DD-PBE0 on HSE06 geometries gives Co_Hf in monoclinic hafnium oxide in P2₁/c (charge -2, spin 3/2, about C1 symmetry, nucleus: Hf with 7 O at 1.97 to 2.29 Å, 3.84 Å from the atom with the most spin) (remark: hardly checked against measurements for such a metal; the isotropic part lacks core polarization) an isotropic hyperfine coupling constant of ¹⁷⁷Hf of 3.08 MHz and a ¹⁷⁷Hf anisotropic hyperfine parameter b (A∥ = a + 2b) of 0.17 MHz.